Simulation summary

Ba1 Ga2 Mg1 Zn2 (P-3m1); r²SCAN; Ga 4p PDOS per atom integrated over occupied states 3.4; barycentre of the filled part of the Ga 4p band referenced to the Fermi energy -2.33 eV
NiSb2F8 (C2/c); r²SCAN+U; mean atoms-in-molecules (AIM) charge on Ni 1.50 e; mean atoms-in-molecules (AIM) charge on Sb 2.23 e; mean atoms-in-molecules (AIM) charge on F -0.75 e
LaCo2Ru (R-3m); r²SCAN; Ru 4d PDOS per atom integrated over occupied states 7.4; barycentre of the filled part of the Ru 4d band referenced to the Fermi energy -2.52 eV
Hf2 N1 Ti1 Zn1 (P4/mmm); r²SCAN; lightness in the CIE L*a*b* color space 75; CIE 1976 a* coordinate 2; b* value -3; CIELAB chroma 3
Au1 Ba2 P2 Pd1 (P-6m2); r²SCAN+rVV10; density of states at the Fermi level 0.20 per eV per atom
C7H8O3 (P-1); r²SCAN+rVV10; E$_{hull}$ 227 meV per atom; energy of cohesion 4.85 eV/atom; theoretical density 1.50 g cm⁻³
Bi2 O9 Pb1 Ta2 (Cmcm); r²SCAN; volume per atom 13.8 A^3/atom
Nb3 O24 P6 Y1 (R3); r²SCAN; E$_{hull}$ 0.0 meV per atom; energy of cohesion 6.01 eV/atom; theoretical density 3.13 g cm⁻³
Mg8AgAl2 (Immm); r²SCAN; plasma frequency 5.41 eV; rms band velocity at the Fermi level 8.41 ×10⁵ m/s; resistivity–mean free path product (ρλ) 15.0 ×10⁻¹⁶ Ω m²; lowest plasma frequency ω$_{p}$ 5.10 eV; maximum Drude plasma frequency 5.82 eV; resistivity scaling figure of merit ρλ for the best axis 13.2 ×10⁻¹⁶ Ω m²
C1 N5 O2 Rb1 (Cc); r²SCAN; Rb 4p PDOS per atom integrated over occupied states 6.0; Rb 4p-band center vs. VBM (occupied states) -7.90 eV; C 2p PDOS per atom integrated over occupied states 2.1; C 2p-band center vs. VBM (occupied states) -4.42 eV; O 2p PDOS per atom integrated over occupied states 4.4; O 2p-band center vs. VBM (occupied states) -2.81 eV
Y5S4 (R-3m); r²SCAN; E$_{f}$ -2.00 eV/atom
Au1 F8 K5 (I-4); r²SCAN; minimum Au–F interatomic distance 1.94 Å; minimum K–F interatomic distance 2.56 Å
K2CaCd2S4 (C2/m); r²SCAN+rVV10 shifted to the HSE06 gap; calculated onset energy in excess of the band gap E$_{g}$ 0.27 eV; photon energy at which the direct absorption coefficient reaches 10 μm⁻¹ 4.12 eV; direct absorption coefficient at 589 nm 0.00 per μm; ideal solar cell efficiency for a 0.5 μm thick absorber with direct absorption only 5.8 %
In2 Mg4 Pt1 Rh1 (P-6m2); r²SCAN; mean Bader basin volume V$_{Bader}$ of Mg 7.0 Å^3; mean Bader basin volume V$_{Bader}$ of Rh 37.5 Å^3; mean Bader basin volume V$_{Bader}$ of Pt 38.9 Å^3; mean Bader basin volume V$_{Bader}$ of In 25.5 Å^3
In4 Mn1 S8 Zn1 (Cm); r²SCAN+rVV10; volume per atom 23.1 A^3/atom
Cr1 Pt6 V1 (P-6m2); r²SCAN; ρλ figure of merit along the worst transport axis 17.0 ×10⁻¹⁶ Ω m²; transport spin polarization P$_{t}$ -3 %
CsNaPtP2 (Cmcm); r²SCAN+rVV10; density of states effective mass for electrons 0.35 mₑ; 300 K effective density of conduction-band states N$_{C}$ 5.3e+18 cm^-3; energy difference between the first and second conduction bands 0.63 eV; hole effective mass m$_{p}$* 0.38 mₑ; m$_{dh}$* 1.4 mₑ; effective density of states in the valence band at 300 K 4.2e+19 cm^-3
LiGaCr4Se8 (F-43m); r²SCAN; T$_{C}$ 43 K; T$_{MF}$ 251 K; Curie–Weiss θ 251 K; magnon bandwidth W 69 meV
P2 Rb1 S6 Sb1 (P2$_{1}$); r²SCAN + spin-orbit coupling; band gap E$_{g}$ including spin-orbit coupling (r2SCAN) 2.49 eV
Ag1 Au2 Zn3 (Cmmm); r²SCAN; wavelength at the reflectance minimum 440 nm; reflectivity at the bottom of the spectral dip 61 %
Sc4SnSbN (Cmcm); r²SCAN; V$_{zz}$(Sn) -2.79 ×10²¹ V/m²; asymmetry parameter η of the Sn EFG tensor 0.04; V$_{zz}$(Sb) -3.43 ×10²¹ V/m²; asymmetry parameter η of the Sb EFG tensor 0.06; Sb quadrupolar coupling constant C$_{Q}$ (absolute value) 45.1 MHz; highest ν$_{NQR}$(Sb) 13.5 MHz
Br1 I2 Sb1 Yb3 (P4/mmm); r²SCAN+rVV10; minimum Yb–Br interatomic distance 3.06 Å; minimum Yb–I interatomic distance 3.06 Å; minimum Yb–Sb interatomic distance 3.06 Å
Ba2 Fe1 La1 O6 (Fm-3m); r²SCAN+U; elastic constant C$_{11}$ 249 GPa; elastic constant C$_{12}$ 72.0 GPa; elastic constant C$_{44}$ 45.0 GPa
Al1 C2 Nb4 Sn1 (P-6m2); r²SCAN; ρλ figure of merit along the worst transport axis 54.8 ×10⁻¹⁶ Ω m²